Computed values

Compound; Space group; System; Theory; Remark; Result
bixbyite In2O3; Ia-3; Mg on In's site next to Ti on In's site, charge +1, spin 1/2, on the In site with 6 O at a mean 2.18 Å and the In site with 6 O at a mean 2.19 Å, about C1 symmetry, nucleus: In with 6 O at 2.15 to 2.32 Å, 3.65 Å from the atom with the most spin; HSE06; a lower, rearranged state exists; "quadrupole coupling eQVzz/h of ¹¹⁵In 179 MHz; field-gradient asymmetry η 0.48; net spin on the atom (in its Voronoi cell) -0.002 electrons; net s spin on the atom (in its PAW sphere) -0.001 electrons; net p spin on the atom (in its PAW sphere) -0.002 electrons"
β-Si3N4(0001) with 6.0 OH and 6.0 NH per nm²; -; ordered monolayer of the silanetriol C7H10O3Si (O-H* + R-Si(OH)3 → O-Si(OH)2R* + H2O, R = benzyl); r²SCAN+rVV10 on rev-vdW-DF2 geometries; "not checked against measurements; the silanes aren't cross-linked; the uncoated surface has a lower, rebuilt form; a small difference, which magnifies errors"; reaction energy per added molecule (on going from 2.00 to 4.00 per nm², negative if favourable) -0.8 eV